First-principles data

As measured, CdSiP2 (chalcopyrite, I-42d) at ambient pressure has a band gap of 2.2 eV (0 K). GGA-PBEsol predicts that CdSiP2 chalcopyrite (at 1 GPa) has a calculated energy gap of 1.22 eV.
GGA-PBEsol predicts that KIBr2 [No. 194] has a hole effective mass m_h* harmonically averaged over directions of 1.889 m₀, a C11 of 9.08 GPa, a C12 of 5.74 GPa, a C13 of 8.48 GPa and a C33 of 20.77 GPa.
DFT-LDA gives Ag2GaTlO4 [P-3m1] a density of states N(E) averaged over approximately E_F ± 0.2 eV of 0.216 states/eV per atom.
BEEF-vdW predicts that D019 WCo3 [P63/mmc] (+1.5% biaxial strain in the (10-10) plane) has a net magnetization of 0.24 Bohr magnetons per atom.
GGA-PBEsol predicts that TiNiCo4 [No. 216] has a net magnetization of 0.87 Bohr magnetons per atom.
r2SCAN meta-GGA gives Li2CdTiO4 [No. 82] an ε(0) of 8.0.
BEEF-vdW gives Zr4S3SeTe4 [P3m1] an atomic volume of 29.6 A^3/atom.
r2SCAN meta-GGA gives TaNb4Mo [Cmmm] (-2% uniaxial strain along [100]) a longest Nb–X distance (X = first-shell neighbor) of 3.356 Å and an average lateral strain of 0.760 %.